| Crystal | Case | Functional | Shortest non-bonded adsorbate W to surface O distance [Å] | Largest change in W-F bond length on adsorption [Å] |
|---|---|---|---|---|
| WF₆ adsorbed on bare α-quartz SiO₂(0001) with siloxane-bridge termination | non-dissociative adsorption, θ = 0.70 nm⁻² | r²SCAN+rVV10 | 3.66 | 0.003 |